MACE-MPA-0 (machine-learned potential) gives W4Co8NiPt3 in I4/mmm a volume per atom of 12.7 Å³ per atom.
DFT-PBEsol gives Mn₄Co₈Al₂SnSi in C2/m, #12 a volume per atom of 11.5 Å³ per atom.
PET-OMAD-S (machine-learned potential) predicts that Ta₅Ti₃Si₈ in Cm, #8 has a volume per atom of 14.8 Å³ per atom.
DFT-PBEsol gives Ir₂PtAl₃ in P4/mmm, #123 a volume per atom of 13.7 Å³ per atom.